With DFT (r2SCAN), we obtain for Mn3Al2Sn (space group P-3m1) a density of 6.151 g/cm³, a mean distance to the nearest neighbour of 2.626 Å, a lattice constant a of 4.374 Å, a lattice constant c of 5.500 Å and a mean distance from the Mn site to its first shell of neighbours of 2.848 Å.
Calculations on MgCd2Zn4O7 (space group Cm) (-0.5% biaxial strain in the (001) plane) with DFT (PBEsol) yield a volume of 10.6 Å³/atom.
Calculations on SiC (space group Cm) (at 3 GPa) with GFN1-xTB (tight binding) yield a lowest optical phonon at the zone centre (negative if imaginary) of 200.4 cm⁻¹.
With DFT (PBEsol), we obtain for monoclinic CuBi2F8 (space group C2/m, monoclinic) a formation energy of -2.14 eV/atom.
Calculations on cubic TaNi2 (space group Fd-3m, cubic) with hybrid DFT (HSE06) yield a lowest optical phonon at the zone centre (negative if imaginary) of 72.79 cm⁻¹.
With DFT (r2SCAN), we obtain for tetragonal LiBSiS4 (space group I-4, tetragonal) a lattice constant a of 5.492 Å, a lattice constant c of 8.488 Å, a density of 2.258 g/cm³ and a mean distance to the nearest neighbour of 2.034 Å.
Calculations on AlInWO6 (space group P312) (-1% biaxial strain in the (10-10) plane) with PET-OMat-S (machine-learned potential) yield an energy relative to the unstrained cell of 2.594 meV/atom and a mean in-plane stress, positive in tension of -3.884 GPa.
With DFT (PBEsol), we obtain for orthorhombic Sc2CuAl (space group Amm2, orthorhombic) a density of states within about 0.2 eV of the Fermi level of 0.905 states/eV per atom, a mean Fermi velocity of 2.701 10⁵ m/s, a shear modulus (Hill average) of 37.75 GPa, a Young's modulus (Hill average) of 98.28 GPa, a Drude plasma energy (mean over directions) of 3.367 eV and a resistivity times mean free path, ρλ (mean over directions) of 14.63 10⁻¹⁶ Ω m².
With DFT (r2SCAN), we obtain for orthorhombic AlBN2 (space group Pmc21, orthorhombic) (-1.2% (100) biaxial strain) a volume of 7.9 Å³/atom.
Calculations on omega-titanium with PBEsol+DMFT yield a theoretical band gap of 0.00 eV. As measured, Ti (P63/mmc) has a band gap of 0 eV (a metal, no gap).
Calculations on orthorhombic Zr2Ni2Si (space group Immm, orthorhombic) with hybrid DFT (HSE06) yield a theoretical band gap of 0.00 eV.
With DFT (PBEsol), we obtain for Ca6ZrSe8 (space group Fm-3m) (-2.4% biaxial strain in the (111) plane) a lowest optical phonon at the zone centre (negative if imaginary) of 69.59 cm⁻¹, a mean electronic relative permittivity of 6.394 and a long-wavelength refractive index (mean over directions) of 2.529.
Calculations on monoclinic Na3AlAsP (space group C2/m, monoclinic) with DFT (PBEsol) yield a transverse speed of sound in a polycrystal of 2.427 km/s and an elastic Debye temperature of 282.2 K.
With hybrid DFT (HSE06), we obtain for orthorhombic InAl2B2N5 (space group Imm2, orthorhombic) (uniaxial [001] strain of -3%) a volume of 9.0 Å³/atom.
Calculations on CoSi (space group C2/m) with MS-B86bl yield a density of states within about 0.2 eV of the Fermi level of 0.386 states/eV per atom and a mean Fermi velocity of 2.293 10⁵ m/s.
With r²SCAN+rVV10, we obtain for tetragonal SrLa2S2F4 (space group I4/mmm, tetragonal) (+0.5% (001) biaxial strain) an energy relative to the unstrained cell of 0.438 meV/atom and a mean in-plane stress, positive in tension of 0.777 GPa.